Within PET-OMat-S+D3(BJ) (machine-learned potential), Zr3Si2GeN8 (C2) is found to have a highest Γ-point phonon frequency of the simulation cell of 909.0 cm^-1.

Within PBE, CuAu-ordered Ga2SbAs (P-4m2) is found to have a highest Γ-point phonon frequency of the simulation cell of 220.0 cm^-1.

wurtzite AlN (P63mc) was studied in PBE, where its highest Γ-point phonon frequency of the simulation cell equals 715.0 cm^-1.

Within PBE, Hf2Zr2Si4Se3S (I4mm) is found to have a highest Γ-point phonon frequency of the simulation cell of 401.3 cm^-1 and an enthalpy of mixing ΔH_mix from the P4mm end members HfZrSi2S2 and HfZrSi2Se2 of 7.471 meV atom⁻¹.

Al3InN4 (Pmmm, #47) was studied in r2SCAN, where its highest Γ-point phonon frequency of the simulation cell equals 756.9 cm^-1.

Within PBEsol, AgGaSeS (I212121) is found to have a highest Γ-point phonon frequency of the simulation cell of 332.5 cm^-1 and an enthalpy of mixing ΔH_mix from the I-42d end members AgGaS2 and AgGaSe2 of 4.884 meV atom⁻¹.

Within r2SCAN, ScInN2 (P4/mmm, #123) is found to have a highest Γ-point phonon frequency of the simulation cell of 526.4 cm^-1 and an enthalpy of mixing ΔH_mix from the Fm-3m end members ScN and InN of 60.77 meV atom⁻¹.

Cd4Se3S (P-43m, #215) was studied in PBEsol, where its highest Γ-point phonon frequency of the simulation cell equals 256.3 cm^-1 and its enthalpy of mixing ΔH_mix from the F-43m end members CdS and CdSe equals 4.231 meV atom⁻¹.

Within PET-OMat-S (machine-learned potential), Hf8Zr4AlGa3 (Fmm2) is found to have a highest Γ-point phonon frequency of the simulation cell of 230.3 cm^-1.

CuAgI2 (P-4m2, #115) was studied in PBEsol, where its highest Γ-point phonon frequency of the simulation cell equals 144.1 cm^-1.

Bi2Sb2Se3TeS2 (Pm, #6) was studied in PET-MAD-S 1.6+D3(BJ) (machine-learned potential), where its highest Γ-point phonon frequency of the simulation cell equals 235.9 cm^-1 and its enthalpy of mixing ΔH_mix from the Pm end members Bi2Sb2Se3Te3 and Bi2Sb2Se3S3 equals 0.656 meV atom⁻¹.

Within SevenNet-l3i5+D3(BJ) (machine-learned potential), Y3Ga4AlN8 (C222, #21) is found to have a highest Γ-point phonon frequency of the simulation cell of 716.4 cm^-1.

Within SevenNet-l3i5+D3(BJ) (machine-learned potential), Li3Sb (Immm) is found to have a highest Γ-point phonon frequency of the simulation cell of 376.8 cm^-1.

Within PBEsol, a freestanding sheet of W3Te4S2 is found to have a highest Γ-point phonon frequency of the simulation cell of 377.4 cm^-1.

Mg2CdZnO4 (Pmm2, #25) was studied in MACE-MPA-0 (machine-learned potential), where its highest Γ-point phonon frequency of the simulation cell equals 526.6 cm^-1.

K2Na2AsCl (Pmn21, #31) was studied in PET-OMat-S (machine-learned potential), where its highest Γ-point phonon frequency of the simulation cell equals 186.7 cm^-1.

Within PBE, TiO2 (P3221, #154) is found to have a highest Γ-point phonon frequency of the simulation cell of 952.8 cm^-1.

Within PBEsol, BaCaZrTiO6 (F-43m, #216) is found to have a highest Γ-point phonon frequency of the simulation cell of 828.8 cm^-1.

Within CHGNet 0.3.0 (machine-learned potential), Al3GaP4 (P-43m, #215) is found to have a highest Γ-point phonon frequency of the simulation cell of 264.8 cm^-1.

ZrSi4GeN8 (I-4, #82) was studied in GFN1-xTB (tight binding), where its highest Γ-point phonon frequency of the simulation cell equals 848.2 cm^-1.

Within optB88-vdW, Sn3SiC4 (P-43m, #215) is found to have a highest Γ-point phonon frequency of the simulation cell of 654.5 cm^-1.

Within PBE, LuAlO3 (R-3c) is found to have a highest Γ-point phonon frequency of the simulation cell of 746.5 cm^-1.

Within PBE, TaNbV2O10 (Pm) is found to have a highest Γ-point phonon frequency of the simulation cell of 1004 cm^-1.

In2Ga2PAs2Sb (Pmm2, #25) was studied in PBEsol, where its highest Γ-point phonon frequency of the simulation cell equals 315.0 cm^-1 and its enthalpy of mixing ΔH_mix from the Pmm2 end members In4PAs2Sb and Ga4PAs2Sb equals 23.06 meV atom⁻¹.

Within MACE-MPA-0+D3(BJ) (machine-learned potential), YInSc2Al2N6 (C2) is found to have a highest Γ-point phonon frequency of the simulation cell of 645.4 cm^-1 and an enthalpy of mixing ΔH_mix from the Imm2 end members YScAlN3 and InScAlN3 of -22.66 meV atom⁻¹.

Within r2SCAN, Li2TaNbO6 (R3, #146) is found to have a highest Γ-point phonon frequency of the simulation cell of 902.4 cm^-1 and an enthalpy of mixing ΔH_mix from the R3c end members LiNbO3 and LiTaO3 of 1.972 meV atom⁻¹.

In2AlGa3As6 (C2, #5) was studied in PET-MAD-S 1.6 (machine-learned potential), where its highest Γ-point phonon frequency of the simulation cell equals 342.4 cm^-1 and its enthalpy of mixing ΔH_mix from the I-4m2 end members InGa2As3 and InAl2As3 equals 0.979 meV atom⁻¹.

Within PBE, a sheet of Zr3Cl2F4 is found to have a highest Γ-point phonon frequency of the simulation cell of 449.8 cm^-1.

Sr6N2BiSb (Fm-3m, #225) was studied in r2SCAN, where its highest Γ-point phonon frequency of the simulation cell equals 389.5 cm^-1 and its enthalpy of mixing ΔH_mix from the Pm-3m end members Sr3NSb and Sr3NBi equals 0.530 meV atom⁻¹.

Within MACE-MPA-0 (machine-learned potential), chalcopyrite LiAlTe2 is found to have a highest Γ-point phonon frequency of the simulation cell of 324.4 cm^-1.

Within PBE, Cd4TeSe3 (P-43m, #215) is found to have a highest Γ-point phonon frequency of the simulation cell of 163.0 cm^-1 and an enthalpy of mixing ΔH_mix from the F-43m end members CdTe and CdSe of 10.71 meV atom⁻¹.

Within r2SCAN, Al5InN6 (P31m, #157) is found to have a highest Γ-point phonon frequency of the simulation cell of 775.0 cm^-1 and an enthalpy of mixing ΔH_mix from the P63mc end members AlN and InN of 22.06 meV atom⁻¹.